We ran scalar-relativistic LDA on a system of two uncharged Cs atoms in free space (lowest electronic state found, relative to the separated-atom limit) (remark: not checked against measurements) and found that its interaction energy at a separation of 2.4 Å is 4.162 eV, its interaction energy at a separation of 2.6 Å is 2.155 eV, its interaction energy at a separation of 2.8 Å is 1.076 eV, its interaction energy at a separation of 3 Å is 0.478 eV, its interaction energy at a separation of 3.25 Å is 0.050 eV and its interaction energy at a separation of 3.5 Å is -0.216 eV.
When a two-atom system of uncharged N and Ni in free space (lowest electronic state found, relative to the separated-atom limit) is calculated with scalar-relativistic CCSD(T) (remark: not checked against measurements), the interaction energy at a separation of 0.4 Å is 788.2 eV, the interaction energy at a separation of 0.45 Å is 557.5 eV, the interaction energy at a separation of 0.5 Å is 390.5 eV, the interaction energy at a separation of 0.6 Å is 197.8 eV, the interaction energy at a separation of 0.7 Å is 105.7 eV and the interaction energy at a separation of 0.8 Å is 59.11 eV.